Formula; Symmetry; Case; Method; Remark; Surface energy per unit area [J/m²]
orthorhombic Hf3GaO(001) slab; Cmcm, No. 63; -; DFT (PBEsol); -; 2.12
FeSbSe; P21/c; (11-1) surface, no spin; r2SCAN+rVV10; -; 1.39
monoclinic Cu2HgGeTe3S(010) slab; Cm, No. 8; -; r2SCAN+rVV10; -; 0.51
tetragonal AgCu2AsTe4(121) slab; I-4, No. 82; -; r2SCAN+rVV10; -; 0.40
trigonal SrZn4O5(11-22) slab; P3m1, No. 156; -; r2SCAN meta-GGA; perhaps lowered by a distortion; 0.52
rock-salt stannous selenide(210) slab; Fm-3m, No. 225; -; r2SCAN+rVV10; perhaps lowered by a distortion; 0.34
orthorhombic NaCuHfSe3(101) slab; Pnma, No. 62; -; r2SCAN meta-GGA; -; 0.40
PdF2-type magnesium difluoride(111) slab; -; -; r2SCAN meta-GGA; -; 0.70
trigonal LaMg2P2(0001) slab; P-3m1, No. 164; -; r2SCAN meta-GGA; -; 0.77
tetragonal CaMg4Au2(310) slab; P42/mnm, No. 136; -; r2SCAN meta-GGA; -; 0.86
hexagonal ZrNbRh6(20-21) slab; P63/mmc, No. 194; -; r2SCAN meta-GGA; -; 2.54
monoclinic Y6RuSe5(010) slab; C2/m, No. 12; -; r2SCAN meta-GGA; -; 0.75
orthorhombic Ga2GeO5(110) slab; Pnnm, No. 58; -; r2SCAN meta-GGA; -; 0.64
orthorhombic Zr3ZnO(150) slab; Cmcm, No. 63; -; r2SCAN meta-GGA; -; 1.77
monoclinic YSc2O4(100) slab; Pm, No. 6; -; r2SCAN meta-GGA; -; 1.26
AgMg2InTe4; I-42m; (102) surface; r2SCAN meta-GGA; -; 0.35
orthorhombic AgTe5(021) slab; Cmcm, No. 63; -; r2SCAN+rVV10; -; 0.38
monoclinic Ac2Be2O5(001) slab; C2/c, No. 15; -; r2SCAN meta-GGA; -; 1.21
rhombohedral Zr2GeTe(01-15) slab; R3m, No. 160; -; r2SCAN meta-GGA; -; 0.96
hexagonal Ca3SbN(21-30) slab; P63/mmc, No. 194; -; r2SCAN+rVV10; may be polar; 1.17
monoclinic Ba7LaRh3(0001) slab; Cm, No. 8; -; r2SCAN+rVV10; -; 0.29
cubic Y4Ge3(411) slab; I-43d, No. 220; -; r2SCAN meta-GGA; -; 1.40
tetragonal Pd5ZnP(101) slab; P4/mmm, No. 123; -; r2SCAN meta-GGA; -; 1.51
Cu2GaAlSe2S2; C2; (110) surface; r2SCAN meta-GGA; -; 0.49
hexagonal Hf9W4Se(20-21) slab; P63/mmc, No. 194; -; r2SCAN meta-GGA; -; 2.16
rhombohedral CsBeBr3(01-12) slab; R3m, No. 160; -; r2SCAN+rVV10; may be polar; 0.28
monoclinic Sc5GeSe5(010) slab; C2/m, No. 12; -; r2SCAN meta-GGA; -; 0.54
cubic Zr3HgO(211) slab; Pm-3m, No. 221; -; DFT (PBEsol); -; 1.71
cubic MnFeCo2(111) slab; Fm-3m, No. 225; -; r2SCAN meta-GGA; -; 2.79
orthorhombic Sc4GeS2(130) slab; Cmcm, No. 63; -; r2SCAN meta-GGA; -; 0.91
K4CdAs2; R-3m; (10-17) surface; r2SCAN meta-GGA; perhaps lowered by a distortion; 0.26
cubic MnNiSn(210) slab; F-43m, No. 216; -; r2SCAN meta-GGA; -; 1.38